Si diffusion step along Si(0)-Si(II)-O at the Si(001)-SiO2 boundary (structure A, entry 22, 2.38 Å Si-Si bond, 139° Si-O-Si angle) by PET-MAD (a learned potential) => formation energy referenced to the atom in crystalline Si 3.67 eV
O/Rh(111) by r²SCAN (VASP, four layers) => ΔE_ads(O, θ = 1/4 ML) -2.08 eV, energy of adsorption of additional oxygen from 1/4 up to 1/2 monolayer coverage -1.71 eV
P hop along Si(0)-Si(+1)-O (rough Si(001)/SiO2 interface, entry #29, r(Si-Si) = 2.36 Å, θ(Si-O-Si) = 144°) by HSE06 (CP2K, on relaxed structures, arrangements: 3, mesh: 4) => energy after the jump minus energy before -0.180 eV
B substituting for Ge in the film of an amorphous Ti0.50(Si,Ge)0.50 contact on Si0.5Ge0.5 (site 3, 5 Ti and 2 Ge neighbors, sample 3) by r2SCAN meta-GGA => excess volume introduced by the dopant -0.653 Å3, E_res after dopant removal -0.0015 eV, magnitude of the residual volume change ΔV_res after dopant removal 1.0 Å3
surface oxygen on a monolayer Pd film on Pt(111) after 30 × 10⁻⁶ Torr·s of O2 at 200 K by r²SCAN (VASP) => differential E_ads(O) at final coverage -1.45 eV, average adsorption energy E_ads per oxygen adatom -1.38 eV
C for Si in plane 4 (site 1, with 2 Ge and 2 Si as neighbours) at a contact of amorphous Ti0.62(Si,Ge)0.38 on Si0.5Ge0.5, sample 1 by r²SCAN (VASP, relaxed) => segregation energy with respect to a bulk site 0.06 eV, n-SBH change -0.024 eV, excess volume introduced by the dopant -15.6 Å3
the insertion of Si(SiH3)2 into H3Si-SiH3 by CCSD(T) (PySCF, basis: cc-pV(T+d)Z) => singlet–triplet separation of the inserting reagent 39.08 kJ/mol
Mo Σ17(530) grain boundary by PET-MAD (a learned potential) => grain boundary formation energy 1.781 J/m^2, volume expansion per unit boundary area 0.168 Å
atomic oxygen on the Ni–Ni–Co(0001) surface strained by +3% by the mean of r²SCAN and BEEF-vdW => ΔE_ads(O, θ = 1/4 ML) -2.59 eV, energy of adsorption of additional oxygen from 1/4 up to 1/2 monolayer coverage -1.72 eV, differential O chemisorption energy (1/2 → 1 ML) -0.31 eV, surface–subsurface layer swap energy with adsorbed O 0.00 eV/atom
+1%-strained Pd(1 ML)/Ir(111) surface with adsorbed oxygen by r²SCAN (our DFT code, free layers: 2, k points: 12, layers: 6) => ΔE_ads(O, θ = 1/4 ML) -1.20 eV
oxygen adlayer on a Ru(0001) slab at -2.5% strain with the second metal layer replaced by Os by RPA (GPAW, free layers: 2, layers: 4, spin orbit: False) => differential O chemisorption energy (1/2 → 1 ML) -1.26 eV
Σ3(112) boundary in iridium containing an interstitial phosphorus impurity at site 1 by LDA (SIESTA, on a learned potential's structure, single-ζ) => GB resistance-area product (RA) 0.607 fΩ m²